Simulation summary

formula  symmetry  case  theory  result
TaRu2  P6422  -  LAK  volume 15.9 Å³/atom
tetragonal Li5PSe  P4/mmm, no. 123  -  HSE12  effective mass of electrons 0.43 mₑ
triclinic C12H4N2O2  P-1, no. 2  -  rVV10  volume 10.8 Å³/atom
orthorhombic Mn-Ag-Pt compound MnAg6Pt2  Immm, no. 71  ferromagnetic (110) sheets with alternating magnetization  DFT (PBEsol)  total magnetic moment per atom 0.00 μB per atom
LaIrPdSb2  P4/nmm  -  r2SCAN meta-GGA  volume 22.4 Å³/atom
tetragonal AgIn3As2S2  P-4m2, no. 115  -  PET-MAD-S 1.6 (machine-learned potential)  ΔEf -0.47 eV atom⁻¹
tetragonal Ir-Mn compound IrMn  P4/mmm, no. 123  +0.5% isotropic strain within the (001) plane  HISS  calculated band gap Eg 0.00 eV
Ca6SO2I6  P-31m  -  MGGAC  hole effective mass (harmonic mean over directions) 0.661 mₑ